First-principles data

r²SCAN with semicore states run on low-density a-InGaZnO4 (ρ = 4.75 g/cm³), O atom (bonded to 2 In and 1 Zn at 1.99 to 2.09 Å), quenched structure 7, no defects (remark: such values missed their lab check; a learned potential made the glass) finished: quadrupole coupling C_Q of ¹⁷O = 4.72 MHz
HSE06 on r²SCAN geometries run on non-crystalline In-Ga oxide of metal composition In:Ga = 3:1, O atom (bonded to 2 In and 1 Ga; 3.41 Å from the defect) at interstitial H (charge -1; as H on metal; nearest metals Ga at 1.5 Å, Ga at 3.0 Å, In at 3.0 Å, Ga at 3.1 Å and Ga at 3.2 Å) (remark: such values missed their lab check; a learned potential made the glass; usually not the lowest form at this charge; the sign means little, as η is near 1) finished: quadrupole coupling C_Q of ¹⁷O = -1.29 MHz